First-principles data

| compound | symmetry | functional | result |
|---|---|---|---|
| Cu2 In1 S1 Se2 | Cc | r2SCAN meta-GGA | incompressibility 70 GPa |
| ordered Mg3In0.5Ga0.5 | P4/mmm | r2SCAN meta-GGA | reflectance trough wavelength 520 nm; reflectance at the dip 78 % |
| Sr2RhZrO6 | P-1 | r2SCAN meta-GGA | Curie temperature T_C 248 K; T_MFA 322 K; Curie–Weiss θ 322 K; magnon bandwidth 233 meV |
| Fe3 Mn2 Nb1 O24 P6 | R3 | r²SCAN+U | normalized volume derivative of the magnetic moment, (V/M)(dM/dV) 0.07; bulk modulus under hydrostatic loading 132 GPa |